{"compound": "WSTe", "system": "2D slab", "method": "LAK", "VBM depth below vacuum [eV]": 5.01}
{"compound": "(010) Na5InO4 surface", "space_group": "Pmmn, #59", "system": "3.8 Å thick", "method": "HSE06", "electron affinity (EA) [eV]": 2.25}